Simulation summary

formula, space group, case, method, remark, ΔE_sub [eV]
antifluorite magnesium methanide, -, "Cl on the C site, substitution level 1/16", HSE06, doubtful: it includes the strain energy of another functional's geometry, 2.03
BaMg6Al2, "P4/mmm, tetragonal", "Cd on the Mg site (12-fold site), substitution level 1/48", r²SCAN+SOC, doubtful: it includes the strain energy of another functional's geometry, -0.37
AuGa2, I4/mmm, "Zn substituting for Ga, under -1% of biaxial strain in the (001) plane, 1 in 16", r²SCAN+D3(BJ), doubtful: it includes the strain energy of another functional's geometry, 0.14
FeNiAl2, "P4/mmm, tetragonal", "Au on the Ni site, substitution level 1/8", PBEsol, -, 0.79
Sr2Ag, "C2/m, monoclinic", "K on the Sr site (3-fold site), substitution level 1/24", PET-OMAD-S (machine-learned potential), -, 0.54
Hf6Zr2N, "Fm-3m, cubic", "W on the Hf site, substitution level 1/24", vdW-DF3-opt1, doubtful: it includes the strain energy of another functional's geometry, 1.11
B2 IrAl, Pm-3m, "As substituting for Ir, 1 in 16", BEEF-vdW, -, 3.59
Ta2Nb2TiC5, "R3m, rhombohedral", "Zr on the Nb site (site 2 of 2), substitution level 1/8", MACE-MPA-0 (machine-learned potential), -, -0.66
TiHf4NbC6, P3m1, "W substituting for Hf (site 1 of 4), 1 in 16", r²SCAN, doubtful, 1.95
Si3C2Ge, "P1, triclinic", "P on the Si site (site 1 of 6), substitution level 1/12", vdW-DF2, doubtful: it includes the strain energy of another functional's geometry, 1.61
ScPtGa, "P31m, trigonal", "Hg on the Ga site, substitution level 1/9", r²SCAN, -, 1.03
AlN, F-43m, "Zr substituting for Al, 1 in 27", optB88-vdW, doubtful: it includes the strain energy of another functional's geometry, 2.49
Sr2Pt5Ag5, "Pmmm, orthorhombic", "Au on the Pt site (next to 5 Ag and 3 Pt), substitution level 1/10", r²SCAN, -, 0.05
BaNi2As2O8, R-3, "In substituting for Ni, 1 in 8", PBEsol, -, -0.72
CaNi4Ga8, C2/m, "Pt substituting for Ni, 1 in 8", MACE-MPA-0 (machine-learned potential), -, -0.52
K2NaSbCl6, "R3, rhombohedral", "Ra on the K site (site 2 of 2), substitution level 1/8", r²SCAN, -, -0.50
ScMn6Ge6, P6/mmm, "As substituting for Ge (site 3 of 3), 1 in 18", PET-OMat-S (machine-learned potential), -, -0.14
Ta2Nb10Sn3As, Pmmm, "Mg substituting for Sn (next to 10 Nb and 2 Ta), 1 in 6", PBEsol, -, 2.02
L12 AuCu3, -, "Pt on the Cu site, substitution level 1/24", PBEsol, -, -0.22
HfRhNiZn, "I-4m2, tetragonal", "Mo on the Hf site, substitution level 1/8", PBEsol, -, 1.93
HfNiP, "Pnma, orthorhombic", "Nb on the Hf site, substitution level 1/8", N12, doubtful: it includes the strain energy of another functional's geometry, 0.56
Hf2PSe2, "R-3m, rhombohedral", "Zr on the Hf site, substitution level 1/14", HSE06+D3(BJ), -, -0.19
orthorhombic MnAl6, -, "Ag on the Mn site, substitution level 1/6", r²SCAN, -, 1.71
Cd7HgS6Te2, P3m1, "Cl substituting for S (site 1 of 6), 1 in 18", SOGGA11, doubtful: it includes the strain energy of another functional's geometry, 0.42
Cs2Li2TiO4, "P-1, triclinic", "As on the O site (site 2 of 4), substitution level 1/16", r²SCAN+rVV10, doubtful: it includes the strain energy of another functional's geometry, 5.45
D019 WCo3, -, "Sn on the Co site, substitution level 1/18", r²SCAN, -, 1.70
manganese monoselenide, "P4/nmm, tetragonal", "Sb on the Mn site, substitution level 1/16", rVV10, -, 2.31
GaAl5P3Sb3, "Pmm2, orthorhombic", "Ge on the P site (site 2 of 2), substitution level 1/6", r²SCAN+rVV10, doubtful: it includes the strain energy of another functional's geometry, 1.83
InGa2Al4N7, "R3m, rhombohedral", "S on the N site (site 5 of 7), substitution level 1/21", MACE-MPA-0 (machine-learned potential), -, 1.84
Zr3CuAl3Si2, "P31m, trigonal", "Pb on the Al site, substitution level 1/9", LDA, doubtful: it includes the strain energy of another functional's geometry, 2.20
PdBiSe, P213, "Sn substituting for Pd, 1 in 8", PBEsol, -, 1.03
Ca2Pt2Ga, "P-1, triclinic", "Al on the Ga site, substitution level 1/6", BEEF-vdW, doubtful: it includes the strain energy of another functional's geometry, -0.20